r²SCAN+rVV10 run on Ge(111) with one H bonded to every outermost Ge atom, etch step (*Ge)GeBr3 + H(g) → *Ge• + GeHBr3(g) (H• breaking the last Ge-Ge back bond), surface area of 1.25 nm² per cell (remark: not checked against measurements) finished: ΔEr from isolated reactants to desorbed products = -0.59 eV, ΔE from separated reactants to adsorbed products, prior to desorption = -0.98 eV, desorption energy (E_des) of the gas-phase product = 0.39 eV
RPBE//r²SCAN+rVV10 run on bare Si(001)-(2×1) surface, biaxial strain −3.0%, reaction In (second layer) + Si (top layer) → In (top layer) + Si (second layer) (direct exchange between the top two layers; the two bonded atoms swap places directly, with no adatom or vacancy to help), A = 2.22 nm² per surface cell (remark: not checked against measurements; the surface rearranged as it relaxed) finished: reaction energy ΔE = -0.89 eV
r²SCAN+rVV10//rev-vdW-DF2 run on reaction SiH3CH3* → CH3* + SiH3* on Si-terminated PtSi(011) (axes b < a < c) precovered with 6.3 Cl per nm², in-plane cell area 1.58 nm² (remark: not checked against measurements; the surface itself rearranges) finished: reaction energy at infinite separation of the adsorbed species = 0.43 eV
optB88-vdW//rev-vdW-DF2 run on reaction cyclo[CCCCHCHCH]* → CCHCHCHCC* on Si-terminated tetragonal WSi2(112) precovered with 14.5 Si per nm², in-plane cell area 1.24 nm² (remark: not checked against measurements; the surface itself rearranges; the layer rearranges into a lower form than its reference; the layer rearranges into a higher form than its reference, and a lower one may exist; the search may have missed a lower arrangement of the layer) finished: reaction energy at infinite separation of the adsorbed species = 1.12 eV